Simulation summary

With ωB97M-V/SMD//B3LYP-D4, we obtain for Si–Ge bond cleavage in Si(GeH3)2(OH)-GeH3 (a cluster model of SiGe) by NH2O⁻ in aqueous solution (associative attack at 1 molar etchant, with 3 more water molecules included explicitly) (remark: this method missed its lab check; the vibrations don't confirm a saddle) a Gibbs free energy of TS2 (Si–Ge bond cleavage) relative to the separated reactants at 25 °C of -6.3 kJ/mol. With r2SCAN on HSE06 geometries, we obtain for the Be-B pair (Be_{Si}–B_{C}) in 4H-CSi [P63mc] (4H polytype, charge 0, spin 1/2, on the hexagonal site of Si and the quasi-cubic site of C, about Cs symmetry, nucleus: C with 4 Si at 1.87 to 1.90 Å, 3.12 Å from the atom with the most spin, mean of 2 alike) (remark: this charge is never the stable one; probably depends on the cell's size) a N↑ − N↓ in the atom's Voronoi cell of 0.037 electrons. Calculations on Zr diffusion along the coincidence interface of Mo(001) with TiN(001) (8:9 surface unit cells, twist angle 45°, in-plane strain in TiN of -0.7% and -0.7%) with RPBE (remark: the same calculation in r2SCAN missed its lab check; an idealized interface) yield a total activation energy for diffusion along [010] of 3.08 eV, a total activation energy for diffusion along [-100] of 3.08 eV, an activation energy in the easiest direction minus the bulk value of -0.82 eV and a Qgb − Qv + E_seg (minimum over directions, E_seg < 0 for segregation) of -2.23 eV. Calculations on antipolar orthorhombic (Pbca) ZrO2 with Sc on 12.5% of the cation sites and compensating vacancies on 3.12% of the O sites (clamped to the polar phase's (111) plane at 0% biaxial strain, in its own lowest orientation, one quasi-random Zr28Sc4O62 cell) with DFT-PBEsol (remark: not checked against measurements) yield a short lattice constant of the pseudocubic cell of 5.026 Å, a length of the middle pseudocubic axis of 5.096 Å and a pseudocubic long-axis length of 5.218 Å. With LAK on r2SCAN geometries, we obtain for a Ga atom (bonded to 5 O; 2.63 Å from the defect) at interstitial H (charge -1; as H on metal; nearest metals Zn at 1.6 Å, Ga at 1.8 Å, Ga at 2.6 Å, Ga at 3.2 Å and In at 3.2 Å) in amorphous multicomponent oxide with In, Ga and Zn cations in a mole ratio of 1:2:1 (remark: such values missed their lab check; a learned potential made the glass; usually not the lowest form at this charge; includes a lasting rearrangement of the glass) a ⁷¹Ga C_Q of -17.4 MHz. Calculations on a free-standing (100) film of 8 cation layers cut from tetragonal (P42/nmc) HfO2 (indexed on a 3.6 × 3.6 × 5.2 Å cell, 2×1 cell, bare) with r2SCAN+rVV10 (remark: not checked against measurements; it may have no barrier to the lower form; only metastable) yield an average nearest-neighbour bond length in cation plane 7 starting from the higher-vacuum-level face of 2.123 Å and an average nearest-neighbour bond length in cation plane 8 starting from the higher-vacuum-level face of 2.121 Å. With RPBE//rev-vdW-DF2, we obtain for CH3/Al3Sc(111) (Al/Sc termination, acac precoverage 2.5 × 10¹⁴ cm⁻²) (2.03 nm² cell, acac: acetylacetonate) (remark: the same calculation in rev-vdW-DF2 missed its lab check on clean surfaces; the clean surface's cell may differ in width) a ΔΔE_ads vs. clean surface (positive = weaker binding) of 0.34 eV. Calculations on gaseous CrCp(CO)2(NO) (name: dicarbonyl(cyclopentadienyl)(nitrosyl)chromium) with binary-encounter-Bethe (BEB) theory on Hartree-Fock orbitals with an ωB97M-V threshold (remark: not checked against measurements; its ionization threshold is unsure) yield a maximum total EI cross section of 21.3 Å² and an electron energy E_max at peak ionization cross section of 88 eV. Calculations on V_Ga at the Ga core of the vacancy-type Frank partial in AsGa [F-43m] (1/3⟨111⟩ partial dislocation, line along ⟨110⟩, fault in the (111) plane, core configuration of lowest energy found, periodic images of the defect 16.0 Å apart along the line) with DFT-r2SCAN (remark: this method missed its lab check in Si; includes the potential of a charged line, which depends on the cell; may include the metastable core's own relaxation) yield a dislocation binding energy with the Fermi level at the middle of the band gap, positive if attractive, defect charge -2 in the bulk and -1 at the dislocation core of 2.69 eV, a defect–dislocation binding energy for q = +1, positive for attraction of 2.85 eV and a defect–dislocation binding energy for q = -1, positive for attraction of 2.87 eV. Calculations on the ligand redistribution NiCl2(g) + GeH4(g) → NiHCl(g) + GeH3Cl(g) with ωB97X-D3(BJ) yield an activation entropy ΔS‡ at 298 K and 1 bar (triplet pathway, relative to isolated reactants) of -115.2 J/(mol K) and a zero-point component of ΔH‡ for the S = 1 pathway vs. separated reactants of 1.9 kJ/mol. Calculations on Pca2₁ HfO2 with 12.5% Sc on cation sites, compensated by vacancies on 3.12% of O sites (coherent with the (001) plane of the polar phase at +2% biaxial strain, in its own most stable orientation, one SQS supercell (Hf28Sc4O62)) with r2SCAN+rVV10 (remark: not checked against measurements) yield a short lattice constant of the pseudocubic cell of 4.969 Å, a length of the middle pseudocubic axis of 5.130 Å and a pseudocubic long-axis length of 5.309 Å. With ωB97M-V//ωB97X-D3(BJ), we obtain for the gas-phase dissociation Mg(OH)(Me-amd)⁺ → Mg(OH)⁺ + Me-amd (Me-amd: N,N'-dimethylacetamidinato) (remark: not checked against measurements) a dissociation energy at 0 K of 4.11 eV. Calculations on the ligand redistribution GeH2Cl2(g) + BH3(g) → GeH3Cl(g) + BH2Cl(g) with CCSD(T)//ωB97X-D3(BJ) (remark: not checked against measurements; its basis overbinds saddles with such heavy atoms, so the barrier is probably too low) yield a 298 K activation enthalpy for the singlet channel measured from the separated-reactant asymptote of 40.0 kJ/mol. With ωB97M-V/SMD//B3LYP-D4, we obtain for the second intermediate in the aqueous cleavage of the Si-O bond of Si(OH)2F-OH by HF2⁻ with NH4⁺ (3 further explicit waters, etchant at 1 mol/L, its parts already together, associative path; at this point: adduct) a Wiberg bond order between the central Si and the leaving O of 0.44, an IAO-derived charge of the silicon center of 1.98 e and a leaving-oxygen IAO charge of -0.74 e. Calculations on the loss of NiPr2 from MgCl(NiPr2) to give MgCl in the gas phase with ωB97M-V//ωB97X-D3(BJ) (remark: not checked against measurements) yield a D_0 of 3.13 eV. With r2SCAN molecular dynamics, we obtain for one impact of a neutral 25 eV Ar atom on initially bare Si(100), with buckled dimers (p(2×2)), after adding 8.5 F per nm² (incident along the normal, on a line that passes 0.78 Å from F 1.4 Å above the top and 0.24 Å from Si 0.1 Å below the top, slab at 0 K, depths below the host's highest atom, negative above it) (remark: one trajectory, not a mean) a projectile KE after 1.2 fs of 25.01 eV, a projectile KE after 7.1 fs of 24.87 eV, a projectile KE after 13 fs of 23.33 eV, a projectile KE after 20.4 fs of 14.25 eV, a projectile KE after 29.6 fs of 8.65 eV and a projectile KE after 41.1 fs of 4.73 eV.